Ba2NiRuGa6 in R-3m, No. 166; r2SCAN; imaginary part of the interband dielectric function at 3 eV 18; imaginary part of the interband dielectric function at 5 eV 5.9
Pd4Pt15Ag in P4/mmm, No. 123; r2SCAN; imaginary part of the interband dielectric function at 3 eV 10; imaginary part of the interband dielectric function at 5 eV 4.4
TaNb2AlB8 in P6/mmm; r2SCAN; imaginary part of the interband dielectric function at 3 eV 15; imaginary part of the interband dielectric function at 5 eV 9.0
YSc6Mg in P-6m2, No. 187; r2SCAN; imaginary part of the interband dielectric function at 0.5 eV 47; imaginary part of the interband dielectric function at 0.75 eV 39; imaginary part of the interband dielectric function at 1 eV 31; imaginary part of the interband dielectric function at 1.25 eV 28; imaginary part of the interband dielectric function at 1.5 eV 23; imaginary part of the interband dielectric function at 2 eV 17
La2Mg3Zn2 in C2/m, No. 12; r2SCAN; imaginary part of the interband dielectric function at 3 eV 7.8; imaginary part of the interband dielectric function at 5 eV 4.6
HfTiTa2B4 in Pmm2, No. 25; r2SCAN; imaginary part of the interband dielectric function at 0.5 eV 39; imaginary part of the interband dielectric function at 0.75 eV 29; imaginary part of the interband dielectric function at 1 eV 19; imaginary part of the interband dielectric function at 1.25 eV 19; imaginary part of the interband dielectric function at 1.5 eV 21; imaginary part of the interband dielectric function at 2 eV 17
Ag4Zn5Al2 in P2/m, No. 10; r2SCAN; imaginary part of the interband dielectric function at 0.5 eV 61; imaginary part of the interband dielectric function at 0.75 eV 53; imaginary part of the interband dielectric function at 1 eV 40; imaginary part of the interband dielectric function at 1.25 eV 32; imaginary part of the interband dielectric function at 1.5 eV 37; imaginary part of the interband dielectric function at 2 eV 31
SrPd4In6 in I-42m, No. 121; r2SCAN; imaginary part of the interband dielectric function at 3 eV 11; imaginary part of the interband dielectric function at 5 eV 4.9
Zr6ZnIn in Pm-3, No. 200; r2SCAN; imaginary part of the interband dielectric function at 0.5 eV 118; imaginary part of the interband dielectric function at 0.75 eV 85; imaginary part of the interband dielectric function at 1 eV 56; imaginary part of the interband dielectric function at 1.25 eV 51; imaginary part of the interband dielectric function at 1.5 eV 33; imaginary part of the interband dielectric function at 2 eV 23
Zr6PdSn2 in P-62m, No. 189; r2SCAN; imaginary part of the interband dielectric function at 3 eV 12; imaginary part of the interband dielectric function at 5 eV 8.8
Cs3Ag2HgCl9 in P-3m1; r²SCAN+rVV10; imaginary part of the interband dielectric function at 3 eV 0.34; imaginary part of the interband dielectric function at 5 eV 0.73
HfTiCAs in P-3m1, No. 164; r2SCAN; imaginary part of the interband dielectric function at 3 eV 14; imaginary part of the interband dielectric function at 5 eV 11